Within r²SCAN on HSE06 geometries, a W interstitial in GaAs (charge +3, spin 3/2, about Td symmetry, nucleus: As with 4 Ga at 2.37 to 2.47 Å, 5.06 Å from the atom with the most spin, mean of 4 alike) is found to have a ⁷⁵As nuclear quadrupole coupling constant of 75.7 MHz and a net spin within the atom's Voronoi cell of 0.018 electrons.